Within a collision-limit estimate on ωB97M(2)//PBE0-D3(BJ), the gas-phase reaction GaH2(NEtMe) → GaH(NEtMe) + H (remark: not checked against measurements) is found to have a log10(k∞,max/s⁻¹) at 200 °C of -21.6, a log10(k∞,max/s⁻¹) at 300 °C of -14.9 and a log10(k∞,max/s⁻¹) at 400 °C of -10.2.
Within r²SCAN-D4//ωB97X-D3(BJ), the gas-phase ion-pair formation e⁻ + CuH(acac) → CuH⁺ + acac⁻ + e⁻ (acac: acetylacetonato) (remark: not checked against measurements) is found to have a thermochemical onset at 0 K of 9.68 eV.
Within ωB97M-V//ωB97X-D3(BJ), gas-phase cleavage of MnCl(CO)2⁺ into MnCl(CO) and CO with charge retention on CO (remark: not checked against measurements) is found to have a dissociation energy at 0 K of 7.90 eV.
Within HSE06 ΔSCF on r²SCAN+rVV10 geometries, an O atom (in H2O, which has no bond to the surface; bonded to 2 H) of reacted H2O2 (split into H2O (with no bond to the surface) and O (on Si)) on Si(111), with one CH3 on each top Si atom (coverage 0.87 per nm²) (remark: other products may be lower; less sure, as electrons probably drifted into a level that the hole pulls down) is found to have an O 1s core-electron binding energy (CEBE) from the adsorbate-free substrate's vacuum level on a scale anchored to one measured line of 537.99 eV.
a-InGaZnO4:H_i (averaged over 4 sites with In1Zn1 surroundings) was studied in HSE06 (remark: a learned potential made the glass; not checked against measurements; in r2SCAN it would probably ionise first at some sites; a larger cell would probably lower r2SCAN's barrier at most sites), where its lowest single-hop barrier from metal-bound H to hydroxyl, charge state -1 equals 1.38 eV.
Within r2SCAN, the recoil ejection of O from the surface of O/W(110) at a coverage of 3.5 atoms/nm² (momentum imparted along the outward normal to the topmost atom, O, held to the surface by 3 O-W bonds, 0.85 nm² surface cell at 0 K) (remark: this method missed its lab check on differences between elements' cohesive energies) is found to have a rigid dissociation energy for loss of neutral O (no atoms relaxed) of 7.49 eV.
an isolated pair of neutral P and Cu atoms (lowest electronic state found, spin-unrestricted) was studied in scalar-relativistic ωB97M-V (remark: unlike r2SCAN's), where its number of unpaired electrons (nα − nβ) at r = 0.8 Å equals 0.00.
Within RPBE//rev-vdW-DF2, the surface reaction BOC(CF3)(CHC(CF3)(O))(ads) → hfac(ads) + B(ads) on Rh(211) (hfac: hexafluoroacetylacetonate) (remark: not checked against measurements) is found to have a reaction energy at infinite separation of the adsorbed species of 0.56 eV.
RuCl(CO)/Ru(0001) was studied in rev-vdW-DF2, where its Bader charge on the adsorbate (net) equals -0.54 e, its adsorption-induced work function change at a coverage of one adsorbate per 1.02 nm² equals 0.16 eV and its highest adsorbate normal-mode frequency (harmonic approximation) equals 1769 cm-1.
Within BEEF-vdW on rescaled rev-vdW-DF2 geometries, substitutional Br at the Al site 4.9 Å below the Al/Sc-terminated Al3Sc(111) surface (remark: the same calculation in rev-vdW-DF2 missed its lab check on pure metals) is found to have a substitution energy ΔE_sub (Br source: HBr gas minus 0.5 H2, Al sink: solid Al) of 1.98 eV.
Zn_In in free-standing monolayer InSe was studied in r²SCAN+rVV10 (remark: not checked against measurements), where its formation energy when neutral (from hcp Zn and solid In) equals 0.93 eV.
polar orthorhombic (Pca21) ZrO2 with Gd on 12.5% of the cation sites, Si on 6.25% of the cation sites and compensating vacancies on 3.12% of the O sites (stress-free, one quasi-random Zr26Gd4Si2O62 cell, uniform polarization reversal through the tetragonal structure) was studied in r²SCAN+rVV10 (remark: not checked against measurements; the polar phase is strongly distorted; the tetragonal structure is distorted; the reversed state isn't stable), where its Eb to reach the tetragonal phase equals 0.8 meV per formula unit.
Cu2Mo3Se4 [P-1] (r2SCAN structure, axes a < b < c) was studied in LAK + Boltzmann transport with a constant mean free path (remark: the same calculation in r2SCAN missed its lab check; the mean Hall coefficient's sign depends on the scattering that is assumed; so anisotropic that a polycrystal's value can lie far from the mean), where its direction-averaged ordinary low-field Hall coefficient RH at 295 K (negative for electrons) equals 10.6 ×10⁻¹⁰ m³/C.
Within r2SCAN, Ni interstitial migration in HfO2 [Pca2_1, orthorhombic] (path: the lowest for long-range travel along one line, charge +2) (remark: the supercell may bias an open shell's anisotropy; not checked against measurements) is found to have a lowest eigenvalue of the saddle-point elastic dipole tensor relative to the orientation-averaged ground state (positive for lattice expansion) of -11.6 eV, a second-largest eigenvalue of the migration dipole tensor P_sad − ⟨Pgs⟩, ground state averaged over its orientations, positive sign for dilation of -2.0 eV and a maximum eigenvalue of the elastic dipole difference P_saddle − ⟨Pgs⟩, with ⟨ ⟩ the average over orientations (positive = expansive) of 12.0 eV.
The reaction Si-O + HF → Si-F + H-O of one molecule with one Si-O bond in Si2N2O in non-crystalline form (3 typical bonds, averaged) was studied in PBE0-D3(BJ) on r²SCAN+rVV10 geometries (remark: barely checked against measurements; a learned potential made the glass; probably about 0.2 eV too low, to judge by coupled cluster on molecules; at some sites the attacked bond doesn't fully break; at some sites a higher saddle may lie on the way), where its E(TS) − E(free molecule) − E(empty glass) equals 1.68 eV and its barrier to reaction from the molecule's energetically most favourable state beside the bond equals 1.73 eV.
Within HSE06-D3(BJ)//r²SCAN+rVV10 with a CCSD(T) cluster correction, the etch step (*O)3SiF + CH3F(g) → (*O)2SiF2 + *OCH3 (CH3F breaking the Si-O back bond) on α-cristobalite SiO2(101) surface with 4.9 single silanols/nm² (in-plane cell area of 1.63 nm²) (remark: r2SCAN+rVV10 missed its lab check on barriers) is found to have an E_act (adsorbed reactants → TS) of 3.10 eV, a ΔETS vs. isolated reactants of 2.69 eV and an Ea,rev of 2.47 eV.